Calculated properties

MgCu2 (100) on MnF2 (100); r2SCAN+rVV10; shortest distance across 1.87 Å; interface dipole -1.38 eV